A neutral vacant tin site in tetragonal S4 Sn1 Ti1 (space group I-4, #82) (pure-element reservoirs, 30-atom supercell) was studied in PET-MAD-S 1.6 (machine-learned potential), where its defect formation energy equals 2.95 eV.
Within LDA, a neutral vacant oxygen site (site 2 of 6) in orthorhombic Hf1 O8 Zr3 (space group Pmm2, #25) (pure-element reservoirs, 24-atom supercell) is found to have a defect formation energy of 6.56 eV.
Neutral antisite tellurium on the scandium sublattice (10-fold site) in cubic Co1 Sc1 Te1 (space group P-43m, #215) (pure-element reservoirs, 24-atom supercell) was studied in PBEsol, where its defect formation energy equals -2.79 eV.
A neutral O interstitial in B20 CoSi (space group P213) (32-atom cell, Co-rich) was studied in PBEsol, where its defect formation energy equals 2.38 eV.
Neutral antisite lithium on the selenium sublattice in tetragonal Li3 P1 S2 Se2 (space group P-421m, #113) (pure-element reservoirs, 32-atom supercell) was studied in PBE+D3 (remark: doubtful: it includes the strain energy of another functional's geometry), where its defect formation energy equals 0.80 eV.
Within PBEsol, a neutral S-on-Tl antisite (6-fold site) in Tl3NbS2Se2 (space group Fmm2) (32-atom cell, from the pure elements) (remark: doubtful: it includes the strain energy of another functional's geometry) is found to have a defect formation energy of 1.63 eV.
A neutral N interstitial in Al2NP (space group R3m) (28-atom cell, from the pure elements) was studied in PET-OMat-S (machine-learned potential), where its defect formation energy equals 1.32 eV.
A neutral vacant arsenic site in tetragonal As1 In2 Sb1 (space group P-4m2, #115) (pure-element reservoirs, 32-atom supercell) was studied in PBE, where its defect formation energy equals 2.43 eV.
A neutral vacant oxygen site (site 4 of 8) in monoclinic Ge1 Hf1 O8 Zr2 (space group Pm, #6) (pure-element reservoirs, 24-atom supercell) was studied in PBE (remark: doubtful: it includes the strain energy of another functional's geometry), where its defect formation energy equals 3.08 eV.
Within MACE-MPA-0 (machine-learned potential), neutral antisite tin on the silicon sublattice (next to 4 Sn) in trigonal Ge3 Si1 Sn2 (space group P3m1, #156) (pure-element reservoirs, 36-atom supercell) is found to have a defect formation energy of 0.05 eV.
Neutral antisite silicon on the tungsten sublattice in tetragonal tungsten disilicide (space group I4/mmm, #139) (27-site supercell, μ_W at the W-rich limit) was studied in PET-OMat-S (machine-learned potential), where its defect formation energy equals 4.84 eV.
Within PET-OMAD-S (machine-learned potential), a neutral vacant selenium site (site 1 of 2) in monoclinic Hf2 S1 Se2 Te1 (space group Pm, #6) (pure-element reservoirs, 24-atom supercell) (remark: doubtful: it includes the strain energy of another functional's geometry) is found to have a defect formation energy of 2.79 eV.
Neutral antisite silicon on the germanium sublattice (site 4 of 4) in triclinic Ge2 Si1 Sn1 (space group P1, #1) (pure-element reservoirs, 32-atom supercell) was studied in PBEsol (remark: doubtful: it includes the strain energy of another functional's geometry), where its defect formation energy equals 0.14 eV.
A neutral Ti vacancy (site 3 of 3) in Ti3AlO6 (space group R3) (40-atom cell, from the pure elements) was studied in PBEsol, where its defect formation energy equals 1.82 eV.
Within MACE-MPA-0 (machine-learned potential), a neutral vacant nitrogen site (site 5 of 6) in monoclinic Al2 Ga3 In1 N6 (space group Cm, #8) (pure-element reservoirs, 36-atom supercell) is found to have a defect formation energy of 2.93 eV.
A neutral vacant cadmium site in rhombohedral Cd1 Te2 Zn1 (space group R3m, #160) (pure-element reservoirs, 28-atom supercell) was studied in PBEsol+D3(BJ) (remark: doubtful: it includes the strain energy of another functional's geometry), where its defect formation energy equals 2.81 eV.
Within PBE+D3(BJ), a neutral Li interstitial in NbWS2Se2 (space group P-6m2) (24-atom cell, from the pure elements) is found to have a defect formation energy of -1.84 eV.
A neutral O vacancy in calcite-type InBO3 (space group R-3c) (40-atom cell, from the pure elements) was studied in LDA (remark: doubtful: it includes the strain energy of another functional's geometry), where its defect formation energy equals 6.14 eV.
The neutral tellurium self-interstitial in tetragonal zirconium silicon telluride (space group P4/nmm, #129) (pure-element reservoirs, 24-atom supercell) was studied in SCAN (remark: doubtful: it includes the strain energy of another functional's geometry), where its defect formation energy equals 4.88 eV.
A neutral Ti-on-Ta antisite in TiTaSiGe (space group Pmm2) (32-atom cell, from the pure elements) was studied in PBEsol, where its defect formation energy equals -0.63 eV.
A neutral vacant arsenic site (site 2 of 5) in trigonal Al3 As5 Ga3 Sb1 (space group P3m1, #156) (pure-element reservoirs, 48-atom supercell) was studied in PBEsol, where its defect formation energy equals 3.56 eV.
The neutral tin self-interstitial in hexagonal Ge3 Sn1 (space group P63mc, #186) (32-site supercell, μ_Sn at the Sn-rich limit) was studied in PBE, where its defect formation energy equals 2.29 eV.
A neutral vacant tungsten site in trigonal Mo1 N2 W1 (space group P3m1, #156) (pure-element reservoirs, 36-atom supercell) was studied in PET-OMAD-S (machine-learned potential), where its defect formation energy equals 2.46 eV.
Within PBE, a neutral vacant oxygen site (next to 2 Ge and 1 Si) in orthorhombic Ge1 O4 Si1 (space group Cmmm, #65) (pure-element reservoirs, 48-atom supercell) is found to have a defect formation energy of 4.15 eV.